GaOsFeNb (F-43m) by r2SCAN => volume 14.4 Å3/atom
Pt7Ti (I4/mmm) by r2SCAN => nearest-neighbour spacing d(Pt–Pt) 2.73 Å, dNN(Ti–Pt) 2.73 Å